When an Al-for-Fe substitution (site 1 of 4) in Fe-Co compound Fe7Co (P4/mmm) (1 out of 28) is calculated with DFT-PBEsol, the cell length a is 3.962 angstrom, the lattice parameter c is 5.609 angstrom, the average bond length at the dopant site (8 nearest neighbors) is 2.470 angstrom and the ΔV_atom/V_atom is 0.583 %.